{"formula": "AgPtB", "sg": "P-3m1, no. 164", "case": "uniaxial strain ∥ [11-20]: -2%", "xc": "LDA", "remark": "doubtful: the cells may differ in a second way, such as a distortion that only some of them made, so their differences needn't come from the stated change", "density of states within about 0.4 eV of the Fermi level [states/eV per atom]": 0.341}